Simulation summary

Within RPBE//rev-vdW-DF2, cyclo[C(CH(CH3)2)CH2CH2CH(CH3)CHCH] adsorbed on Ru(0001) (remark: the same calculation in rev-vdW-DF2 missed its lab check) is found to have a formation energy w.r.t. CH4(g) + H2(g) of 9.77 eV.

Rh(hfac)(CO) adsorbed on Rh(111) (hfac: hexafluoroacetylacetonate) was studied in r2SCAN+rVV10//rev-vdW-DF2 (remark: the same calculation in rev-vdW-DF2 missed its lab check; the slab's lower magnetic state isn't used), where its formation energy relative to Rh(s), CH4(g), H2O(g), HF(g) and H2(g) equals 10.59 eV.

interstitial H near the interface of amorphous HfO2 on monolayer WSe2 (0.3 Å into the monolayer WSe2 from interface 1, bonded to 1 O at charge +1, bonded to 1 Hf at charge -1, Fermi level at the VBM of monolayer WSe2, against H2 molecules) was studied in HISS (remark: one site in one model; not checked against measurements), where its formation energy for a defect charge of 0 equals 2.01 eV.

V_O near the a-HfO2/a-InGa3Zn2O8 interface (2.5 Å into the amorphous InGa3Zn2O8 from interface 1, at a site bonded to 2 Ga + 1 In, Fermi level at the VBM of amorphous InGa3Zn2O8, against O2 molecules) was studied in HISS (remark: one site in one model; not checked against measurements), where its formation energy for a defect charge of 0 equals 3.48 eV.

C on Si's site near the interface of nitrided SiO2 on 4H-SiC(11-20) (0.9 Å into the 4H-SiC from interface 2, at a site bonded to 1 C + 2 N + 1 O, Fermi level at the VBM of 4H-SiC, against graphite and Si) was studied in r2SCAN (remark: one site in one model; not checked against measurements), where its formation energy for a defect charge of +1 equals 5.67 eV, its formation energy for a defect charge of 0 equals 5.43 eV, its formation energy for a defect charge of -1 equals 8.44 eV and its formation energy for a defect charge of -2 equals 11.88 eV.

Within HSE06, interstitial F in amorphous Ga-Zn oxide (Ga:Zn = 2:1) (at a site where it rests at charge -1 as a fluoride ion, with F bonded to Zn at 1.97 Å, Zn at 2.03 Å, Zn at 2.48 Å, Fermi level at the conduction band minimum, against ½F2) (remark: a learned potential made the glass; not checked against measurements; one site in one model) is found to have an energy of formation for charge state -1 of -3.65 eV.

Within rev-vdW-DF2, SiI adsorbed on Mo(321) (remark: this method missed its lab check) is found to have a ΔE_f (vs. SiH4(g), HI(g), H2(g)) of -2.20 eV.

CHCHCCCHCHC adsorbed on the Ir(211) surface was studied in rev-vdW-DF2 (remark: this method missed its lab check), where its formation energy w.r.t. CH4(g) + H2(g) equals 6.59 eV.

Within r2SCAN, O-vacancy defect near the interface between Si4O5N2 and Si(001) (2.8 Å into the amorphous Si4O5N2 from interface 1, at a site bonded to 2 Si, Fermi level at the VBM of Si, against O2 molecules) (remark: one site in one model; includes a wider rearrangement of the stack; not converged with the cell's size; not checked against measurements) is found to have a formation energy for a defect charge of 0 of 5.95 eV.

Co(CH3N(CH3)CH2CHN(CH3)CH3)Cl2/CoAl(110) (Al/Co-terminated) was studied in rev-vdW-DF2 (remark: this method missed its lab check; some starts fell apart, so it may be short-lived), where its formation energy relative to Co(s), CH4(g), NH3(g), HCl(g) and H2(g) equals 3.25 eV.

single hydrogen atom at an oxygen vacancy site in amorphous In-Ga-Zn oxide, cation ratio In:Ga:Zn = 2:1:1 (mean over 5 sites with 3 In + 1 Zn around the site, Fermi level at the conduction band minimum, against ½O2 and ½H2) was studied in HSE06 (remark: a learned potential made the glass; not checked against measurements; some of its traps are shallow in r2SCAN, and may ionise in a larger cell), where its energy of formation for charge state -1 equals 4.75 eV.

Within HSE06, interstitial O in amorphous InGaZnO4 (cooled at 3 K/ps) (at a site where it rests at charge 0 as a peroxide ion, with O bonded to Ga at 1.98 Å, In at 2.13 Å, and O bonded to Zn at 2.01 Å, In at 2.23 Å, Fermi level at the conduction band minimum, against ½O2) (remark: a learned potential made the glass; not checked against measurements, and a related check on crystals missed; a single hole may be bound too weakly; one site in one model) is found to have an energy of formation for charge state -1 of 0.47 eV.